First-principles data

- gaseous NiOI, name: iodooxonickel: G0W0@ωB97X-D3(BJ)//ωB97X-D3(BJ) (remark: not checked against measurements) IE of occupied level 19, numbered from the top with degenerate levels merged 28.2 eV, IE of occupied level 20, numbered from the top with degenerate levels merged 31.0 eV
- Tl-doped InP (F-43m, 3.1×10²⁰ cm⁻³, 1.56% of In sites substituted), neutral dopants in a periodic supercell, lattice constants fixed at the undoped r2SCAN+rVV10 values, without SOC: r2SCAN meta-GGA (remark: not checked against measurements) ΔE_V on doping (host-core aligned) 0.008 eV, spectral weight P_Km(k) of the valence band edge state 100 %, Tl contribution to the valence band maximum 0.5 %, doping-induced conduction band edge shift (aligned at the host cores) -0.024 eV, unfolded spectral weight of the conduction band minimum 99 %, Tl-projected weight of the conduction-band edge 1.8 %
- gas-phase abstraction Ti(CH3)2Cp2 + OH → Ti(CH2)(CH3)Cp2 + H2O: ωB97X-D3(BJ) Hirshfeld stockholder charge on the first product's titanium atom 0.31 e, length of the newly formed O–H bond in the second product 0.96 angstrom, Mayer bond order between the newly bonded O and H atoms in the second product 1.00, Hirshfeld charge on O in the second product -0.33 e
- HZO (HfZrO4) (space group Pc, monoclinic), complex of nitrogen incorporated on the oxygen sublattice and aluminum incorporated on the zirconium sublattice, polar orthorhombic phase, Hf and Zr in alternate (001) planes, charge +3, spin 1/2, on the O site with 1 Hf and 2 Zr at a mean 2.11 Å, about C1 symmetry, nucleus: O with 1 N at 1.35 Å and 2 Hf at 2.22 to 2.30 Å, 1.35 Å from the atom with the most spin: r2SCAN on HSE06 geometries (remark: in a test radical the isotropic part was over 25% off the all-electron value) ¹⁷O isotropic hyperfine coupling constant -20.4 MHz, anisotropic part b of the ¹⁷O hyperfine interaction (A∥ = a_iso + 2b) -22.9 MHz
- MgCp2 adsorbed on Si(111), with one Cl on each top Si atom, associative (non-dissociative) adsorption at 0.87 nm⁻²: r2SCAN+rVV10 smallest interatomic distance between non-bonded adsorbate Mg and surface Cl atoms 3.96 angstrom
- MoO2Br2* dissociation to MoO2Br* + Br* on Al/Mo(110) with 14.3 Al atoms/nm², surface cell area 1.12 nm²: harmonic transition-state theory on rev-vdW-DF2 (remark: this method missed its lab check on clean surfaces' barriers; may be too fast, as any rise to the separated fragments isn't counted) log10 of the reaction probability per incident gas molecule at 300 °C 0.0
- niobium disilicide (NbSi2) (space group P6222, hexagonal), manganese hopping between interstitial positions: PBEsol on r2SCAN geometries μ(Mn) at the transition state 0 μ_B
- monoclinic hafnia (space group P21/c, monoclinic), complex of titanium incorporated on the hafnium sublattice and lutetium incorporated on the hafnium sublattice, charge +1, spin 1, about C1 symmetry, nucleus: O with 2 Hf at 2.13 to 2.21 Å and 1 Lu at 2.30 Å, 5.09 Å from the atom with the most spin: PBEsol on HSE06 geometries ¹⁷O isotropic hyperfine coupling constant -9.31 MHz, anisotropic part b of the ¹⁷O hyperfine interaction (A∥ = a_iso + 2b) -34.8 MHz, nuclear quadrupole coupling constant of ¹⁷O -7.39 MHz, atomic spin population (Voronoi partitioning) 0.489 electrons